{"compound": "ZrRuGe", "space_group": "Pnma", "method": "DFT-PBEsol", "remark": "doubtful: the average over energy may be far from the value at the Fermi level itself, and can even change the other way", "N(E) within ~0.4 eV of EF [states/eV per atom]": 0.531}
{"compound": "Mg₂ScPd₂", "space_group": "P-3m1", "method": "TM", "N(E) within ~0.4 eV of EF [states/eV per atom]": 0.555}
{"compound": "CaY₂HfAs₄", "space_group": "P2/m", "method": "hybrid DFT (HSE06)", "N(E) within ~0.4 eV of EF [states/eV per atom]": 0.098}
{"compound": "hcp Ag", "system": "Li at a substitutional site (Li(Ag)), x_Li = 6.25%", "method": "DFT (r2SCAN)", "N(E) within ~0.4 eV of EF [states/eV per atom]": 0.276}
{"compound": "NbW3S6Se2", "space_group": "P-6m2", "system": "neutral W interstitial, 36-atom cell", "method": "hybrid DFT (HSE06)", "N(E) within ~0.4 eV of EF [states/eV per atom]": 0.144}
{"compound": "Hf4GaSnN2", "space_group": "P-6m2", "system": "neutral Hf-on-Ga antisite, 32-atom cell", "method": "mBEEF", "N(E) within ~0.4 eV of EF [states/eV per atom]": 0.395}
{"compound": "MgTi₃C", "space_group": "Pm-3m", "method": "hybrid DFT (HSE06)", "N(E) within ~0.4 eV of EF [states/eV per atom]": 0.413}
{"compound": "Zr₃Hf₂TiGeSi₂", "space_group": "Amm2", "method": "DFT (LDA)", "N(E) within ~0.4 eV of EF [states/eV per atom]": 0.725}
{"compound": "Pb₂TiNbO₆", "space_group": "P4/mmm", "system": "Bi substituting for Pb (Bi(Pb)), site fraction 1/8", "method": "hybrid DFT (HSE06)", "N(E) within ~0.4 eV of EF [states/eV per atom]": 0.292}
{"compound": "bcc Au", "method": "r2SCAN-L", "N(E) within ~0.4 eV of EF [states/eV per atom]": 0.283}
{"compound": "Y₂PtZn₃", "space_group": "Pmm2", "method": "vdW-DF3-opt1", "N(E) within ~0.4 eV of EF [states/eV per atom]": 0.647}
{"compound": "La₂Rh₃Ni", "space_group": "R-3m", "method": "hybrid DFT (HSE06)", "N(E) within ~0.4 eV of EF [states/eV per atom]": 0.465}
{"compound": "Sn₇Ge₂Si₅", "space_group": "Imm2", "system": "Ga substituting for Sn (Ga(Sn)) (site 6 of 7), site fraction 1/14", "method": "hybrid DFT (HSE06)", "N(E) within ~0.4 eV of EF [states/eV per atom]": 0.103}
{"compound": "FeCo₃B₄", "space_group": "Cmc2₁", "method": "DFT-PBEsol", "N(E) within ~0.4 eV of EF [states/eV per atom]": 0.774, "spin polarization near the Fermi level [%]": -21.56, "maximum local spin moment [μB]": 0.425, "E_mix (ref. FeB and CoB, both Pnma) [meV per atom]": 20.61}
{"compound": "T′-La₂CuO₄", "system": "Ir substituting for Cu (Ir(Cu)), site fraction 1/5", "method": "optB88-vdW", "N(E) within ~0.4 eV of EF [states/eV per atom]": 0.209, "spin polarization near the Fermi level [%]": -36.70, "net magnetic moment of the simulation cell (spin only) [μB]": 2.462, "maximum local spin moment [μB]": 1.259}
{"compound": "D022 NbAl₃", "space_group": "I4/mmm", "system": "As substituting for Nb (As(Nb)), x_As = 11.1%", "method": "hybrid DFT (HSE06)", "N(E) within ~0.4 eV of EF [states/eV per atom]": 0.148}
{"compound": "Sc₄SbTe₃", "space_group": "Cmmm", "system": "Bi substituting for Sb (Bi(Sb)), site fraction 1/4", "method": "BEEF-vdW", "N(E) within ~0.4 eV of EF [states/eV per atom]": 0.747}
{"compound": "MoCrPt14", "space_group": "P4/mmm", "method": "r2SCAN-L", "N(E) within ~0.4 eV of EF [states/eV per atom]": 1.112, "spin polarization near the Fermi level [%]": 14.05, "maximum local spin moment [μB]": 2.890}
{"compound": "Mg₃Y₂Lu₂Co₂", "space_group": "P2/m", "method": "optB88-vdW", "N(E) within ~0.4 eV of EF [states/eV per atom]": 0.883}
{"compound": "Fe₆GaGe", "space_group": "Fm-3m", "method": "LAK", "N(E) within ~0.4 eV of EF [states/eV per atom]": 0.434, "spin polarization near the Fermi level [%]": -25.54, "maximum local spin moment [μB]": 2.747}
{"compound": "Ti₂GaN MAX phase", "system": "Pb substituting for Ti (Pb(Ti)), x_Pb = 25%", "method": "optB88-vdW", "N(E) within ~0.4 eV of EF [states/eV per atom]": 0.474}
{"compound": "Pd₃Au₂Al", "space_group": "Cmmm", "system": "Zn substituting for Pd (Zn(Pd)) (13-fold site), x_Zn = 8.33%", "method": "optB88-vdW", "N(E) within ~0.4 eV of EF [states/eV per atom]": 0.300}
{"compound": "Zr7TiSi4", "space_group": "Amm2", "method": "DFT (r2SCAN)", "N(E) within ~0.4 eV of EF [states/eV per atom]": 0.526, "E_mix (ref. Zr₂Si and Ti₂Si, both I4/mcm) [meV per atom]": 20.53}
{"compound": "Hf2Zr2TaS10", "space_group": "P-3m1", "method": "optB86b-vdW", "N(E) within ~0.4 eV of EF [states/eV per atom]": 0.220}